[DFT (PBEsol)] Hf3CN2 (Immm, No. 71) (remark: without LO-TO splitting): highest zone-center phonon = 617 cm⁻¹